Calculated properties

Compound	Symmetry	Functional	Calculated E_g [eV]
BaRh2SnO6	Cmcm	hybrid DFT (HSE06)	3.79
YBO3	R-3c	hybrid DFT (HSE06)	7.04